Sn$_{2}$GePb in Pmm2, No. 25 by PET-MAD-S 1.6 (machine-learned potential) → VRH shear modulus G 18.08 GPa, E$_{Hill}$ 47.37 GPa, polycrystalline Poisson's ratio ν (Hill average) 0.310, longitudinal wave speed c$_{L}$ in a polycrystal 3.221 km s⁻¹, transverse sound velocity v$_{t}$ of the polycrystalline aggregate 1.689 km s⁻¹, θ$_{D}$^el 173.8 K
CaRuO$_{3}$ in Imma, No. 74 by MACE-MPA-0 (machine-learned potential) → VRH shear modulus G 45.34 GPa, E$_{Hill}$ 124.5 GPa, highest Γ-point phonon frequency of the simulation cell 591.2 cm⁻¹